First-principles data

- monoclinic Zr2SnPtS8 (C2/m), sheet, number of layers: 2: PBE+D3(BJ) (remark: doubtful) electron effective mass 0.56 m0
- monoclinic Ag2P2Te3S3 (Cm): DFT-PBE electron effective mass 1.18 m0
- rhombohedral ordered Ga0.2Al0.8P (R3m): DFT-PBE electron effective mass 0.35 m0
- orthorhombic AuAlSe2 (Pmn2_1): PBE+D3(BJ) electron effective mass 0.42 m0
- CdGeBr6, sheet: DFT-PBEsol electron effective mass 2.32 m0
- MgZnSi2O6 (R3): DFT-PBE electron effective mass 0.37 m0
- tetragonal Mg2GeO4 (I-42d): DFT-PBEsol electron effective mass 0.35 m0
- trigonal BaTaSbO6 (P312): DFT-PBE electron effective mass 0.57 m0
- monoclinic ordered InSe0.75S0.25 (Pm): DFT-PBEsol electron effective mass 0.17 m0
- Ta2MoO8, sheet: DFT-r2SCAN electron effective mass 1.19 m0
- theophrastite (H2NiO2), sheet, number of layers: 3: DFT (LDA) electron effective mass 1.58 m0
- monoclinic ZrPtS2Se2 (Pm): MS2 electron effective mass 0.39 m0
- tetragonal NaAgAu2F8 (I422): DFT (LDA) electron effective mass 1.80 m0
- monoclinic Bi2Sb4Se6Te3 (C2/m), sheet, number of layers: 1: r2SCAN+D3(BJ) electron effective mass 0.12 m0
- InGa2Al2As5 (Cm): LAK electron effective mass 0.09 m0
- Al4HfZrO10 (Amm2): DFT-r2SCAN electron effective mass 1.62 m0
- monoclinic BaSeS (Cc): DFT (LDA) electron effective mass 0.24 m0
- triclinic ordered Hf0.25Zr0.75O2 (P1): revPBE electron effective mass 1.61 m0
- MgSn5O6 (Pmm2): r2SCAN+D3(BJ) (remark: doubtful: the gap is so narrow that the bands may be inverted) electron effective mass 0.37 m0
- monoclinic ZrSi2N4 (P2_1/m): DFT-PBEsol (remark: doubtful) electron effective mass 1.59 m0
- cubic Cs4Sn3PbCl12 (Im-3m): PBE+D3(BJ) electron effective mass 0.18 m0
- monoclinic La8O8TeSSe2 (C2/m): LAK electron effective mass 0.88 m0
- Ga4Al4SiGe3O20 (P1): DFT-PBE electron effective mass 0.36 m0
- monoclinic GeBiSbTe4 (Pm): rev-vdW-DF2 (remark: doubtful: the gap is so narrow that the bands may be inverted) electron effective mass 0.14 m0
- rhombohedral NaLiTa2O6 (R3): DFT-PBE (remark: doubtful) electron effective mass 0.87 m0
- monoclinic Sc2InCu3O6 (C2/m): DFT-PBEsol electron effective mass 0.73 m0
- orthorhombic ordered Hf0.5Ti0.5O2 (Pmn2_1): optB88-vdW (remark: doubtful) electron effective mass 1.64 m0
- monoclinic K4NiPdAs4 (C2/m): DFT-PBE (remark: doubtful: the gap is so narrow that the bands may be inverted) electron effective mass 0.27 m0
- orthorhombic ordered InTe0.5Se0.5 (Pmn2_1), sheet, number of layers: 2: rev-vdW-DF2 electron effective mass 0.14 m0
- monoclinic CaCdI4 (P2/m), sheet, number of layers: 3: PBE+D3(BJ) electron effective mass 0.47 m0
- monoclinic InGaAl2SiO8 (Cm): DFT-PBE electron effective mass 0.37 m0
- tetragonal Ti2SnSiO8 (I-4m2): DFT-PBEsol (remark: doubtful) electron effective mass 1.09 m0